Calculated properties

| crystal | space group | system | method | result |
|---|---|---|---|---|
| Pt₃Cu₄ | #160 | (0001)-plane biaxial strain: +2% | MEAM (force field) | E(ε) − E(0) 8.959 meV/atom; average in-plane stress (tensile positive) 5.082 GPa |
| CoNiSi₂ | #4 | (010)-plane biaxial strain: +3.6% | PBEsol | E(ε) − E(0) 29.12 meV/atom; average in-plane stress (tensile positive) 11.57 GPa |
| RbIrSbO₆ | #149 | shear strain of +5.4% between the [112̄0] and [0001] directions | SevenNet-0 (machine-learned potential) | E(ε) − E(0) 1.852 meV/atom; stress in shear 0.602 GPa |
| rock-salt SnTe | Fm-3m | -0.8% uniaxial strain along [001] | PET-MAD-S 1.6 (machine-learned potential) | E(ε) − E(0) 0.651 meV/atom; stress along the uniaxial loading direction (positive for tension) -0.821 GPa |
| TaNbO₅ | #6 | (001)-plane biaxial strain: +1.6% | PET-OMat-S (machine-learned potential) | E(ε) − E(0) 9.514 meV/atom; average in-plane stress (tensile positive) 6.676 GPa |
| LiScPdGe | #215 | (111)-plane biaxial strain: -0.5% | r²SCAN | E(ε) − E(0) 0.406 meV/atom; average in-plane stress (tensile positive) -0.702 GPa |
| TlSe-type In₀.₅Ga₀.₅Se | - | +2.4% uniaxial deformation along [110] | LDA | E(ε) − E(0) 1.779 meV/atom; stress along the uniaxial loading direction (positive for tension) 0.965 GPa |
| HP1-SiS₂ | - | -3.6% uniaxial deformation along [001] | vdW-DF-C09 | E(ε) − E(0) 4.471 meV/atom; stress along the uniaxial loading direction (positive for tension) -1.726 GPa |
| Y₄ZnPdAu₂Al₈ | #8 | +3% uniaxial deformation along [001] | PET-OMat-S (machine-learned potential) | E(ε) − E(0) 6.698 meV/atom; stress along the uniaxial loading direction (positive for tension) 3.575 GPa |
| CdGa₄Sb₄Se | #160 | (0001)-plane biaxial strain: -0.8% | r²SCAN | E(ε) − E(0) 1.522 meV/atom; average in-plane stress (tensile positive) -0.966 GPa |
| CoNiAgSb₄ | #12 | (010)-plane biaxial strain: -0.5% | PET-OMat-S (machine-learned potential) | E(ε) − E(0) 0.341 meV/atom; average in-plane stress (tensile positive) -0.528 GPa |
| Fe₃Al₂ | #43 | (010)-plane biaxial strain: -1.6% | MEAM (force field) | E(ε) − E(0) 4.933 meV/atom; average in-plane stress (tensile positive) -3.975 GPa |